Calculated properties

Compound  Symmetry  Case  Method  Remark  Result
wurtzite-type AlN with zinc substituted on 16.7% and hafnium on 16.7% of the cation sites  -  (0001) film at +2% biaxial strain, one quasi-random Al32Zn8Hf8N48 cell  r2SCAN+rVV10  -  mean Bader net atomic charge on aluminum 2.49 e; mean Bader net atomic charge on zinc 1.09 e; mean Bader net atomic charge on hafnium 2.35 e; mean Bader net atomic charge on nitrogen -2.24 e
a-SiO₂ with an OH site density of 4.1 sites/nm²  -  reaction O-H* + Mo(PhEt)2 → O-Mo(PhEt)(PhEt·H)* (Mo(PhEt)2 = bis(ethylbenzene)molybdenum) at a full inhibitor layer of (dimethylamino)trimethylsilane (bound by SiMe3(NMe2) + H* → SiC3H9* + C2H7N; 2.8 per nm²), less one molecule per cell,, 1.45 nm² cell, gas at 10 Pa  transition-state theory on HSE06-D3(BJ)//r2SCAN+rVV10  not checked against measurements; a spectator ligand has slipped on or left its metal; from a constrained structure, not a true saddle; one patch of a glass that a learned potential made; the slab has a lower form; with estimated vibrations  log10 of the site-normalised net rate (s⁻¹) at 150 °C, parallel reactions not considered -23.6; log10 of the site-normalised net rate (s⁻¹) at 250 °C, parallel reactions not considered -19.5; log10 of the site-normalised net rate (s⁻¹) at 350 °C, parallel reactions not considered -17.7
cubic Y₂O₃  Ia3̄, no. 206  oxygen divacancy, charge -1, spin 1/2, about C2 symmetry, nucleus: O with 4 Y at 2.22 to 2.34 Å, 2.34 Å from the atom with the most spin, mean of 2 alike  r2SCAN on HSE06 geometries  -  ¹⁷O quadrupolar coupling constant C_Q -1.13 MHz; net spin within the atom's Voronoi cell 0.054 electrons
monoclinic HfO₂  -  defect pair of Si on the Hf site and C on the O site, charge +1, spin 1/2, on the O site with 4 Hf at a mean 2.20 Å, about C1 symmetry  HSE  this charge is never the stable one  sum of C atomic spin populations 0.73 electrons; sum of Hf atomic spin populations 0.03 electrons; sum of O atomic spin populations 0.21 electrons; sum of Si atomic spin populations 0.02 electrons
pristine (100) surface of TiN  -  reaction SiMe2(nBu)(NMe2) → SiMe2(nBu)* + NMe2* (SiMe2(nBu)(NMe2) = butyl(dimethylamino)dimethylsilane), 1.16 nm² cell  r2SCAN+rVV10  not checked against measurements  reaction energy before product desorption, relative to the separated reactants, with the surface annealed -0.62 eV
short-circuited SrRuO₃/PbTiO₃/SrRuO₃ (001) capacitor with a tetragonal P4mm film and SrO-terminated electrodes  -  17 cation planes thick, ending in TiO2, at -2% biaxial strain, cubic perovskite SrRuO3 strained to fit the film, abrupt single-domain model  PBEsol on r2SCAN+rVV10 geometries  the same calculation in HSE06 missed its lab check; sensitive to spin; carriers spilled into the film in r2SCAN+rVV10, so barriers and fields reflect a pinned band edge, not the interface  electron injection barrier at the electrode from which the polarization points away 1.45 eV; electron barrier height for polarization directed toward the interface -0.47 eV; hole barrier height for polarization directed away from the interface 0.17 eV; depth of the valence-band maximum below the electrode Fermi level (P toward the interface) 2.08 eV
CH₃C(CH₂)CH₂/Ru(0001) adsorption system  -  -  r2SCAN+rVV10//rev-vdW-DF2  the same calculation in rev-vdW-DF2 missed its lab check  formation energy referenced to gas-phase CH₄ and H₂ 2.08 eV
prereaction complex for gas-phase formation of Zr(NH₂NH)F₃ and HF from ZrF₄ and N₂H₄ by protonolysis  -  singlet  ωB97X-D3(BJ)  -  entropy change from the isolated reactants at 298 K and 1 bar -139.2 J/(mol K); q_Hirshfeld (first reactant fragment) -0.24 e
the gas-phase dissociation GeH2Cl⁻ → GeH2 + Cl⁻  -  -  ωB97M-V//ωB97X-D3(BJ)  not checked against measurements  ΔE of dissociation at 0 K 1.72 eV
Ir(acac) + CH₃OH → IrH(CH₃O)(acac) (oxidative addition, gas phase)  -  acac: acetylacetonate  PBE0-D3(BJ)//ωB97X-D3(BJ)  the same calculation in ωB97M-V missed its lab check on transition metals' reaction enthalpies  enthalpy change of the reaction at 298 K -184.1 kJ/mol
amorphous multicomponent oxide with In, Ga and Zn cations in a mole ratio of 2:1:2  -  In atom (neighbours O at 2.05, 2.16, 2.16, 2.18 and 2.39 Å; nearest metal Zn at 3.05 Å; 2.12 Å from the defect) at an O vacancy (charge +1; the missing O was bonded to 2 In and 1 Ga; nearest metals In at 1.7 Å, In at 2.1 Å, Ga at 2.1 Å, Ga at 3.2 Å and Zn at 3.4 Å)  HSE06 on r2SCAN geometries  not checked against measurements; a learned potential made the glass; it may ionize in a larger cell; this method's Ga and In couplings were 30 to 70% too small in two measured radicals; the isotropic part lacks core polarization; this form is never the stable one in HSE06  ¹¹⁵In isotropic hyperfine coupling constant 823 MHz; ¹¹⁵In HFCC (smallest-magnitude principal component) 779 MHz; principal ¹¹⁵In hyperfine coupling constant of intermediate magnitude 784 MHz; largest-magnitude principal value of the ¹¹⁵In hyperfine tensor 905 MHz
Si  Fd3̄m, no. 227  ordered substitutional alloy with Sb occupying 1/16 of the Si sites, neutral Si15Sb cell of symmetry F-43m, in tension along [111], other stresses relaxed  r²SCAN  not checked against measurements; earlier instabilities weren't tested  ideal tensile strength σ_ideal at the first Cauchy stress maximum 16.6 GPa; critical engineering strain ε_c at peak tensile stress 16.2 %; ideal tensile strength change (σ_alloy − σ_host)/σ_host -22.5 %